Simulation summary

- Zr6RuSi2 [P-62m]: DFT-HSE06 volume 20 Å³/atom